Computed values

The recoil ejection of AlF from the surface of initially clean Al(110) with 13.3 F atoms added per nm² (AlF with its shared ligands kicked outward normal to the surface, its Al bonded to 1 surface Al and 5 surface F atoms, its F atoms making 1 bonds to surface Al, Al 2.37 Å under the uppermost atom, 0.90 nm², 0 K, one run at 12.36 eV recoil) was studied in r2SCAN molecular dynamics, where its normal kinetic energy of AlF at 7.68 fs equals 10.20 eV, its normal kinetic energy of AlF at 16.6 fs equals 6.68 eV, its normal kinetic energy of AlF at 27.33 fs equals 4.21 eV, its normal kinetic energy of AlF at 39.33 fs equals 2.78 eV, its normal kinetic energy of AlF at 55.7 fs equals 1.75 eV and its normal kinetic energy of AlF at 76.85 fs equals 1.18 eV.